sublimation Cu2(C10H17N2)2(s) → Cu2(C10H17N2)2(g) (C10H17N2 has SMILES CC1(C)CC2CC(C)(C)[N-]C2=N1), molecular crystal, space group Pbca, 4 formula units per primitive cell by r2SCAN+rVV10//rev-vdW-DF2 (remark: the same calculation in rev-vdW-DF2 missed its lab check on differences between like compounds) => ΔE_sub (static, no vibrations) 161.5 kJ mol⁻¹, heat of sublimation at 298 K 158.9 kJ mol⁻¹
Fe(C₅H₅)₂ as a crystalline solid, molecular crystal, space group P21/c, 2 formula units per primitive cell by rev-vdW-DF2 (remark: this method missed its lab check on differences between like compounds; this functional's sublimation energies depend on the pseudopotentials) => ΔE_sub (static, no vibrations) 77.9 kJ mol⁻¹, heat of sublimation at 298 K 72.7 kJ mol⁻¹, negative of the intermolecular contribution to the lattice energy (−U_inter) 82.3 kJ mol⁻¹, negative of the monomer deformation energy in the crystal (−E_def) -4.4 kJ mol⁻¹
solid Mg(thd)2(tmeda), molecular crystal, space group P21/c, 4 formula units per primitive cell, an ordered model of a disordered crystal by PBE0-D4//rev-vdW-DF2 (remark: the same calculation in rev-vdW-DF2 missed its lab check on differences between like compounds) => ΔE_sub (static, no vibrations) 111.9 kJ mol⁻¹, heat of sublimation at 298 K (approximated as static energy − 2RT) 106.9 kJ mol⁻¹, D4 dispersion contribution to the static sublimation energy 137.2 kJ mol⁻¹
solid Hf(C5H5)(NMe2)2Cl, molecular crystal, space group P21/c, 4 formula units per primitive cell, hypothetical packing copied from the Ti analogue by PBE0-D4//rev-vdW-DF2 (remark: the same calculation in rev-vdW-DF2 missed its lab check on differences between like compounds) => ΔE_sub (static, no vibrations) 82.5 kJ mol⁻¹, heat of sublimation at 298 K (approximated as static energy − 2RT) 77.6 kJ mol⁻¹, D4 dispersion contribution to the static sublimation energy 83.1 kJ mol⁻¹
sublimation Zn(C4H7O2)2(s) → Zn(C4H7O2)2(g) (C4H7O2 has SMILES CC(C)C(=O)[O-]), chain structure, space group P21, 4 formula units per primitive cell by PBE0-D4//rev-vdW-DF2 (remark: the same calculation in rev-vdW-DF2 missed its lab check on differences between like compounds; the volume may be wrong, to judge by measurements) => ΔE_sub (static, no vibrations) 190.4 kJ mol⁻¹, heat of sublimation at 298 K (approximated as static energy − 2RT) 185.5 kJ mol⁻¹, D4 dispersion contribution to the static sublimation energy 89.8 kJ mol⁻¹
sublimation Al2(NEt2)2(tBu)2Cl2(s) → Al2(NEt2)2(tBu)2Cl2(g), molecular crystal, space group P-1, 1 formula unit per primitive cell, hypothetical packing copied from the Ga analogue by rev-vdW-DF2 (remark: this method missed its lab check on differences between like compounds; this functional's sublimation energies depend on the pseudopotentials) => ΔE_sub (static, no vibrations) 138.8 kJ mol⁻¹, heat of sublimation at 298 K 135.9 kJ mol⁻¹, negative of the intermolecular contribution to the lattice energy (−U_inter) 140.2 kJ mol⁻¹, negative of the monomer deformation energy in the crystal (−E_def) -1.4 kJ mol⁻¹
solid Gd(C11H20NO2)3 (C11H20NO2 has SMILES COCCN=C(C)C=C([O-])C(C)(C)C), molecular crystal, space group P21/c, 4 formula units per primitive cell by r2SCAN+rVV10//rev-vdW-DF2 (remark: the same calculation in rev-vdW-DF2 missed its lab check on differences between like compounds) => ΔE_sub (static, no vibrations) 187.5 kJ mol⁻¹, heat of sublimation at 298 K (approximated as static energy − 2RT) 182.5 kJ mol⁻¹
the sublimation 1/2 Zn2(S2CNEt2)4(s) → ZnC10H20N2S4(g), molecular crystal, space group P21/c, 2 formula units per primitive cell by PBE0-D4//rev-vdW-DF2 (remark: the same calculation in rev-vdW-DF2 missed its lab check on differences between like compounds) => ΔE_sub (static, no vibrations) 147.4 kJ mol⁻¹, heat of sublimation at 298 K 143.7 kJ mol⁻¹
sublimation In2(dmap)2(Me)4(s) → In2(dmap)2(Me)4(g), molecular crystal, space group P21/c, 4 formula units per primitive cell, an ordered model of a disordered crystal by rev-vdW-DF2 (remark: this method missed its lab check on differences between like compounds; this functional's sublimation energies depend on the pseudopotentials) => ΔE_sub (static, no vibrations) 123.4 kJ mol⁻¹, heat of sublimation at 298 K (approximated as static energy − 2RT) 118.4 kJ mol⁻¹, negative of the intermolecular contribution to the lattice energy (−U_inter) 126.6 kJ mol⁻¹, negative of the monomer deformation energy in the crystal (−E_def) -3.2 kJ mol⁻¹
solid W(C5H5)(CF3)(CO)3 (CF3 has SMILES F[C-](F)F), molecular crystal, space group P1, 1 formula unit per primitive cell, hypothetical packing copied from the Mo analogue by rev-vdW-DF2 (remark: this method missed its lab check on differences between like compounds; this functional's sublimation energies depend on the pseudopotentials) => ΔE_sub (static, no vibrations) 98.7 kJ mol⁻¹, heat of sublimation at 298 K 93.7 kJ mol⁻¹, negative of the intermolecular contribution to the lattice energy (−U_inter) 101.1 kJ mol⁻¹, negative of the monomer deformation energy in the crystal (−E_def) -2.4 kJ mol⁻¹
sublimation Ga2(tBu)4(CH5N2)2(s) → Ga2(tBu)4(CH5N2)2(g) (CH5N2 has SMILES CN[NH-]), molecular crystal, space group P21/c, 4 formula units per primitive cell by rev-vdW-DF2 (remark: this method missed its lab check on differences between like compounds; this functional's sublimation energies depend on the pseudopotentials) => ΔE_sub (static, no vibrations) 142.1 kJ mol⁻¹, heat of sublimation at 298 K (approximated as static energy − 2RT) 137.2 kJ mol⁻¹, negative of the intermolecular contribution to the lattice energy (−U_inter) 145.8 kJ mol⁻¹, negative of the monomer deformation energy in the crystal (−E_def) -3.6 kJ mol⁻¹
sublimation Y2(C4H14NSi2)6(s) → Y2(C4H14NSi2)6(g) (C4H14NSi2 has SMILES C[SiH](C)[N-][SiH](C)C), molecular crystal, space group P-1, 2 formula units per primitive cell by r2SCAN+rVV10//rev-vdW-DF2 (remark: the same calculation in rev-vdW-DF2 missed its lab check on differences between like compounds) => ΔE_sub (static, no vibrations) 196.6 kJ mol⁻¹, heat of sublimation at 298 K 194.5 kJ mol⁻¹
solid Ru(cod)(C7H7F) (C7H7F has SMILES Cc1ccc(F)cc1), molecular crystal, space group P21/c, 4 formula units per primitive cell, an ordered model of a disordered crystal by PBE0-D4//rev-vdW-DF2 (remark: the same calculation in rev-vdW-DF2 missed its lab check on differences between like compounds) => ΔE_sub (static, no vibrations) 95.8 kJ mol⁻¹, heat of sublimation at 298 K (approximated as static energy − 2RT) 90.8 kJ mol⁻¹, D4 dispersion contribution to the static sublimation energy 105.6 kJ mol⁻¹
vaporization of solid Nb₂Cl₁₀ to Nb₂Cl₁₀(g), molecular crystal, space group C2/m, 3 formula units per primitive cell by r2SCAN-D4//rev-vdW-DF2 (remark: the same calculation in rev-vdW-DF2 missed its lab check on differences between like compounds) => ΔE_sub (static, no vibrations) 97.2 kJ mol⁻¹, heat of sublimation at 298 K 92.1 kJ mol⁻¹, D4 dispersion contribution to the static sublimation energy 63.7 kJ mol⁻¹
SiBr₄ as a crystalline solid, molecular crystal, space group Pa-3, 8 formula units per primitive cell by r2SCAN-D4//rev-vdW-DF2 (remark: the same calculation in rev-vdW-DF2 missed its lab check on differences between like compounds) => ΔE_sub (static, no vibrations) 52.8 kJ mol⁻¹, heat of sublimation at 298 K 47.9 kJ mol⁻¹, D4 dispersion contribution to the static sublimation energy 35.7 kJ mol⁻¹
solid Ga(C13H35N3Si3)Cl (C13H35N3Si3 has SMILES C[Si](C)(C)[N-]CCN(CC[N-][Si](C)(C)C)[Si](C)(C)C), molecular crystal, space group P21/c, 4 formula units per primitive cell, hypothetical packing copied from the Al analogue by r2SCAN-D4//rev-vdW-DF2 (remark: the same calculation in rev-vdW-DF2 missed its lab check on differences between like compounds) => ΔE_sub (static, no vibrations) 121.0 kJ mol⁻¹, heat of sublimation at 298 K (approximated as static energy − 2RT) 116.0 kJ mol⁻¹, D4 dispersion contribution to the static sublimation energy 81.5 kJ mol⁻¹
the sublimation Cu3(C5H7N2)3(s) → Cu3(C5H7N2)3(g) (C5H7N2 has SMILES Cc1cc(C)[n-]n1), molecular crystal, space group P-1, 2 formula units per primitive cell by rev-vdW-DF2 (remark: this method missed its lab check on differences between like compounds; this functional's sublimation energies depend on the pseudopotentials) => ΔE_sub (static, no vibrations) 181.4 kJ mol⁻¹, heat of sublimation at 298 K (approximated as static energy − 2RT) 176.4 kJ mol⁻¹, negative of the intermolecular contribution to the lattice energy (−U_inter) 189.0 kJ mol⁻¹, negative of the monomer deformation energy in the crystal (−E_def) -7.6 kJ mol⁻¹
solid Al(CH2tBu)2(acac) (CH2tBu has SMILES CC(C)(C)[CH2-]), molecular crystal, space group P-1, 2 formula units per primitive cell, hypothetical packing copied from the In analogue by r2SCAN+rVV10//rev-vdW-DF2 (remark: the same calculation in rev-vdW-DF2 missed its lab check on differences between like compounds) => ΔE_sub (static, no vibrations) 113.3 kJ mol⁻¹, heat of sublimation at 298 K (approximated as static energy − 2RT) 108.4 kJ mol⁻¹
sublimation Cu2(C11H23N2O)2(s) → Cu2(C11H23N2O)2(g) (C11H23N2O has SMILES CC(C)N=C([N-]C(C)C)OC(C)(C)C), molecular crystal, space group Pbca, 4 formula units per primitive cell by r2SCAN-D4//rev-vdW-DF2 (remark: the same calculation in rev-vdW-DF2 missed its lab check on differences between like compounds) => ΔE_sub (static, no vibrations) 148.9 kJ mol⁻¹, heat of sublimation at 298 K 144.8 kJ mol⁻¹, D4 dispersion contribution to the static sublimation energy 105.7 kJ mol⁻¹
solid Ru(cod)(C7H5F3) (C7H5F3 has SMILES FC(F)(F)c1ccccc1), molecular crystal, space group P212121, 4 formula units per primitive cell by rev-vdW-DF2 (remark: this method missed its lab check on differences between like compounds; this functional's sublimation energies depend on the pseudopotentials) => ΔE_sub (static, no vibrations) 110.1 kJ mol⁻¹, heat of sublimation at 298 K (approximated as static energy − 2RT) 105.2 kJ mol⁻¹, negative of the intermolecular contribution to the lattice energy (−U_inter) 112.2 kJ mol⁻¹, negative of the monomer deformation energy in the crystal (−E_def) -2.1 kJ mol⁻¹
the sublimation 1/3 Ru3(CO)12(s) → RuC4O4(g), molecular crystal, space group P21/c, 4 formula units per primitive cell by rev-vdW-DF2 (remark: this method missed its lab check on differences between like compounds; this functional's sublimation energies depend on the pseudopotentials) => ΔE_sub (static, no vibrations) 157.3 kJ mol⁻¹, heat of sublimation at 298 K 151.0 kJ mol⁻¹
sublimation 1/2 Li2(hmds)2(C4H10O)2(s) → LiC10H28NOSi2(g) (C4H10O has SMILES CCOCC), molecular crystal, space group P-4n2, 2 formula units per primitive cell by r2SCAN-D4//rev-vdW-DF2 (remark: the same calculation in rev-vdW-DF2 missed its lab check on differences between like compounds) => ΔE_sub (static, no vibrations) 148.9 kJ mol⁻¹, heat of sublimation at 298 K (approximated as static energy − 2RT) 143.9 kJ mol⁻¹
the sublimation 1/2 In2(OtBu)6(s) → InC12H27O3(g), molecular crystal, space group P-1, 1 formula unit per primitive cell, an ordered model of a disordered crystal by r2SCAN-D4//rev-vdW-DF2 (remark: the same calculation in rev-vdW-DF2 missed its lab check on differences between like compounds) => ΔE_sub (static, no vibrations) 177.7 kJ mol⁻¹, heat of sublimation at 298 K 172.8 kJ mol⁻¹
HfI₄ sublimation as Hf₂I₈ vapor (2 formula units per gas molecule), chain structure, space group C2/c, 4 formula units per primitive cell by r2SCAN+rVV10//rev-vdW-DF2 (remark: the same calculation in rev-vdW-DF2 missed its lab check on differences between like compounds) => ΔE_sub (static, no vibrations) 204.3 kJ mol⁻¹, heat of sublimation at 298 K 199.4 kJ mol⁻¹